Calculated properties

Calculations on NbO(PO4) (Pna21) with r²SCAN yield a largest longitudinal e of 0.16 C/m², a largest longitudinal d of 1.7 pC/N, a largest shear d of 3.8 pC/N, a size of hydrostatic d of 2.5 pC/N, a largest longitudinal g of 3.9 mV m/N and a largest thickness coupling k2 of 0.0 %.

With r2SCAN+rVV10 and r2SCAN, we obtain for Tl2ZnI4 (P21) a largest longitudinal e of 0.31 C/m², a largest longitudinal d of 15.9 pC/N, a largest shear d of 16.2 pC/N, a size of hydrostatic d of 8.7 pC/N, a largest longitudinal g of 134 mV m/N and a largest thickness coupling k2 of 3.4 %.